DFT results

Compound  Case  Theory  Remark  Result
the gas-phase insertion AlF3 + SiF2 → Al(SiF3)F2  -  PBE0-D3(BJ)//ωB97X-D3(BJ)  -  ΔHr(T = 298 K) -123.8 kJ/mol
a-InGaZnO (In:Ga:Zn = 3:2:1)  O atom (bonded to 2 In, 1 Ga and 1 Zn; 3.49 Å from the defect) at interstitial H (charge -1; as H on metal; nearest metals In at 1.9 Å, In at 2.0 Å, Ga at 2.8 Å, Ga at 3.0 Å and In at 3.5 Å)  HSE06 on r2SCAN geometries  such values missed their lab check; a learned potential made the glass; the structure isn't a minimum in HSE06; usually not the lowest form at this charge  ¹⁷O QCC (C_Q) 3.82 MHz
amorphous SiO2 surface with an OH density of 4.1 nm⁻²  reaction Ru(chd)(CO)3 → Ru(chd)(CO)2* + CO (Ru(chd)(CO)3 = tricarbonyl(1,3-cyclohexadiene)ruthenium) at a full inhibitor layer of (dimethylamino)trimethylsilane (bound by SiMe3(NMe2) + H* → SiC3H9* + C2H7N; 2.8 per nm²), less one molecule per cell,, 1.45 nm² periodic slab model  r2SCAN+rVV10  one patch of a glass that a learned potential made; the slab has a lower form  reacting Ru–O bond distance at the saddle point 2.95 Å; reacting Ru–C bond distance at the saddle point 3.11 Å
gas-phase dissociative ionization e⁻ + SiMe2(NEt2) → SiMe2⁺ + NEt2 + 2 e⁻  -  ωB97M-V//ωB97X-D3(BJ)  not checked against measurements  0 K thermochemical threshold energy 10.48 eV